When intermetallic HfAu (P4/nmm) is calculated with revPBE, the cell parameter a is 3.531 angstrom and the cell length c is 6.416 angstrom. Experimentally, it has a = 3.46 Å (TiCu type (B11)). We ran revPBE on intermetallic HoAu2 (I4/mmm) and found that its cell parameter a is 3.761 angstrom and its cell length c is 9.091 angstrom. Experimentally, it has a = 3.676, c = 8.934 Å (CaC2 type).